Computed values

Within r²SCAN+rVV10, an adsorbed Ta3 cluster on the basal plane of monolayer 1T-SnS2 (lowest-energy structure found, surface reactions included) (remark: it reacts with the surface, and a lower structure may well be missing) is found to have a d_min(Ta-Ta) in the cluster of 3.13 Å, a shortest distance to a surface S atom of 2.14 Å, a Σq_Bader over the cluster atoms of 5.51 e, a Hirshfeld net spin population N↑ − N↓ of the cluster of 0.6 Bohr magnetons and an adhesion energy of the cluster to the support, without cluster relaxation energy (positive = attractive) of 21.97 eV. The reaction Se-Se + H2O → Se-OH + H-Se of one molecule with one Se-Se bond in As2Se3 (amorphous) (at one 2.36 Å bond picked for a low product, with the attacked Se bonded to 1 Se and 1 As, and the leaving Se to 1 Se and 1 As at an angle of 108° to the bond, in the product) was studied in r²SCAN+rVV10 (remark: a learned potential made the glass), where its distance of the leaving Se from the Se under attack equals 2.87 Å, its distance between the attacked Se and the O of the molecule equals 1.88 Å, its distance d(O–H) between the molecule's O and the H being transferred equals 5.01 Å and its internuclear distance r from the migrating H to the leaving-group Se equals 1.48 Å.